Computed values

RhS$_{6}$Ta$_{3}$ (P6$_{3}$22, No. 182)
functional: r2SCAN meta-GGA
states at the Fermi level per eV per atom of its element (Rh 4d): 0.82
states at the Fermi level per eV per atom of its element (Ta 5d): 0.47
states at the Fermi level per eV per atom of its element (S 3p): 0.13

NiPt2O2(AsO4) (C2/c)
functional: r2SCAN+U
elastic constant (C11): 336 GPa
elastic constant (C12): 77.4 GPa
elastic constant (C13): 83.5 GPa
elastic constant (C22): 280 GPa
elastic constant (C23): 131 GPa
elastic constant (C33): 297 GPa

Br$_{4}$MnSr (Cccm, No. 66)
functional: HSE06 hybrid DFT
theoretical least direct gap: 4.61 eV

In$_{8}$Li$_{4}$Sr (I4/mmm, No. 139)
functional: r2SCAN meta-GGA
volume: 22.7 Å³/atom

C$_{18}$H$_{10}$N$_{2}$O (P-1, No. 2)
functional: r2SCAN+rVV10
field gradient Vzz (O): 15.1 ×10²¹ V/m²
field gradient's asymmetry (O): 0.18
quadrupole coupling size (O): 9.36 MHz
highest NQR line (O): 2.79 MHz

BiIn$_{2}$S$_{4}$ (P4/nnc, No. 126)
functional: r2SCAN+rVV10
electron mass (in the ab plane): 0.67 m_e
electron mass (along c): 0.39 m_e

PdRhSb$_{2}$Sr (P4/nmm, No. 129)
functional: r2SCAN meta-GGA
mean Bader basin volume (Sr): 19.0 Å³
mean Bader basin volume (Rh): 22.4 Å³
mean Bader basin volume (Pd): 22.0 Å³
mean Bader basin volume (Sb): 25.1 Å³

As$_{2}$F$_{22}$RaXe$_{5}$ (Fmmm, No. 69)
functional: r2SCAN meta-GGA
electrons per atom (filled shells, As 4s): 0.6
band centre from the valence band top (filled shells, As 4s): -9.51 eV
electrons per atom (filled shells, As 4p): 0.9
band centre from the valence band top (filled shells, As 4p): -5.63 eV
electrons per atom (filled shells, Xe 5p): 4.6
band centre from the valence band top (filled shells, Xe 5p): -2.35 eV

U2Co21B6 (Fm-3m)
functional: r2SCAN meta-GGA
states at the Fermi level per eV per atom of its element (U 6d): 0.18
states at the Fermi level per eV per atom of its element (U 5f): 0.68
states at the Fermi level per eV per atom of its element (Co 3d): 0.98
states at the Fermi level per eV per atom of its element (B 2p): 0.10

AgAlF$_{6}$Mg (P-31c, No. 163)
functional: r2SCAN meta-GGA
distance to the next valence band: 0.00 eV

Ca$_{2}$CoNPd (P4/mmm, No. 123)
functional: r2SCAN meta-GGA
states at the Fermi level: 0.083 per eV per atom

MgGa14Sn (Amm2)
functional: r2SCAN meta-GGA
nearest neighbours (Ga–Ga): 2.64 Å
nearest neighbours (Ga–Sn): 2.77 Å
nearest neighbours (Mg–Ga): 2.97 Å

SSe$_{2}$Sr$_{3}$ (P-3m1, No. 164)
functional: HSE06 hybrid DFT
theoretical band gap: 3.11 eV

Rb2CdZn2S4 (C2/m)
functional: r2SCAN+rVV10
field gradient Vzz (Zn): -3.44 ×10²¹ V/m²
field gradient's asymmetry (Zn): 0.87
quadrupole coupling size (Zn): 10.1 MHz
highest NQR line (Zn): 2.74 MHz

CsH$_{3}$ (Cmcm, No. 63)
functional: r2SCAN meta-GGA
hole mass (along c): 0.79 m_e
hole mass (along a): 3.8 m_e
hole mass (along b): 6.5 m_e

Ge$_{4}$Te$_{9}$ (Pca2$_{1}$, No. 29)
functional: r2SCAN+rVV10
volume: 35.8 Å³/atom

Sc8As4Se3 (C2/m)
functional: r2SCAN meta-GGA
plasma frequency: 2.78 eV
rms Fermi velocity: 3.58 ×10⁵ m/s
resistivity times mean free path: 25.4 ×10⁻¹⁶ Ω m²
lowest plasma frequency: 2.60 eV
highest plasma frequency: 2.92 eV
resistivity times mean free path along best axis: 22.9 ×10⁻¹⁶ Ω m²

CuP$_{3}$Si$_{2}$ (Imm2, No. 44)
functional: r2SCAN meta-GGA
reflectance (450 nm): 44 %
reflectance (550 nm): 39 %
reflectance (633 nm): 36 %
reflectance (650 nm): 36 %

Nb4V2Zn3C3 (C2/c)
functional: r2SCAN meta-GGA
energy of formation: -0.43 eV/atom

CGe$_{2}$OTi$_{4}$ (P-3m1, No. 164)
functional: r2SCAN meta-GGA
field gradient Vzz (Ge): -19.8 ×10²¹ V/m²
field gradient's asymmetry (Ge): 0.00
quadrupole coupling size (Ge): 93.7 MHz
highest NQR line (Ge): 15.6 MHz
field gradient Vzz (C): 0.21 ×10²¹ V/m²
field gradient's asymmetry (C): 0.00

Ca$_{2}$CuPd$_{3}$Sn$_{4}$ (P-4m2, No. 115)
functional: r2SCAN meta-GGA
states at Fermi level with spin-orbit coupling: 0.41 per eV per atom

ZrMn2Ga5 (I4/mmm)
functional: r2SCAN meta-GGA
shear modulus: 69.7 GPa
Young's modulus: 169 GPa
Poisson ratio: 0.21
density: 7.38 g/cm³
hydrostatic bulk modulus: 97.7 GPa
universal anisotropy index: 0.04

B$_{2}$K$_{3}$O$_{6}$Pu (C2/m, No. 12)
functional: r2SCAN shifted to the HSE06 gap
refractive index at long wavelengths: 1.66
electronic permittivity: 2.75
refractive index at 589 nm: 1.68
birefringence at long wavelengths: 0.042
birefringence at 589 nm: 0.047
Abbe number: 35

Al$_{5}$FeNi$_{4}$ (P4/mmm, No. 123)
functional: r2SCAN meta-GGA
states at the Fermi level: 0.40 per eV per atom